Simulation summary

Within binary-encounter-Bethe (BEB) theory on G0W0 levels//ωB97X-D3(BJ), gaseous SiH3(CF3) (name: (trifluoromethyl)silane) (remark: not checked against measurements) is found to have a total ionisation cross section σ$_{ion}$ for 15 eV electrons of 0.345 Å², a total ionisation cross section σ$_{ion}$ for 20 eV electrons of 1.86 Å², a total ionisation cross section σ$_{ion}$ for 30 eV electrons of 4.84 Å², a total ionisation cross section σ$_{ion}$ for 50 eV electrons of 7.68 Å², a total ionisation cross section σ$_{ion}$ for 70 eV electrons of 8.66 Å² and a total ionisation cross section σ$_{ion}$ for 100 eV electrons of 8.90 Å². gaseous Al2Cl6 (name: aluminium trichloride dimer) was studied in binary-encounter-Bethe (BEB) theory on G0W0 levels//ωB97X-D3(BJ) (remark: not checked against measurements), where its total ionisation cross section σ$_{ion}$ for 15 eV electrons equals 2.34 Å², its total ionisation cross section σ$_{ion}$ for 20 eV electrons equals 8.40 Å², its total ionisation cross section σ$_{ion}$ for 30 eV electrons equals 16.5 Å², its total ionisation cross section σ$_{ion}$ for 50 eV electrons equals 22.8 Å², its total ionisation cross section σ$_{ion}$ for 70 eV electrons equals 23.8 Å² and its total ionisation cross section σ$_{ion}$ for 100 eV electrons equals 22.7 Å². Within binary-encounter-Bethe (BEB) theory on G0W0 levels//ωB97X-D3(BJ), gaseous CuHF (name: fluorohydridocopper) (remark: not checked against measurements) is found to have a total ionisation cross section σ$_{ion}$ for 15 eV electrons of 0.349 Å², a total ionisation cross section σ$_{ion}$ for 20 eV electrons of 1.32 Å², a total ionisation cross section σ$_{ion}$ for 30 eV electrons of 2.76 Å², a total ionisation cross section σ$_{ion}$ for 50 eV electrons of 4.17 Å², a total ionisation cross section σ$_{ion}$ for 70 eV electrons of 4.73 Å² and a total ionisation cross section σ$_{ion}$ for 100 eV electrons of 5.01 Å². Within binary-encounter-Bethe (BEB) theory on G0W0 levels//ωB97X-D3(BJ), gaseous SeO2(OH)2 (name: dihydroxodioxoselenium) (remark: not checked against measurements) is found to have a total ionisation cross section σ$_{ion}$ for 15 eV electrons of 0.533 Å², a total ionisation cross section σ$_{ion}$ for 20 eV electrons of 2.24 Å², a total ionisation cross section σ$_{ion}$ for 30 eV electrons of 5.27 Å², a total ionisation cross section σ$_{ion}$ for 50 eV electrons of 8.37 Å², a total ionisation cross section σ$_{ion}$ for 70 eV electrons of 9.47 Å² and a total ionisation cross section σ$_{ion}$ for 100 eV electrons of 9.76 Å². Within binary-encounter-Bethe (BEB) theory on Hartree-Fock orbitals with an ωB97M-V threshold, gaseous NiF3 (name: nickel trifluoride) (remark: not checked against measurements; its ionization threshold is unsure) is found to have a total ionisation cross section σ$_{ion}$ for 15 eV electrons of 0.0405 Å² and a total ionisation cross section σ$_{ion}$ for 20 eV electrons of 0.487 Å².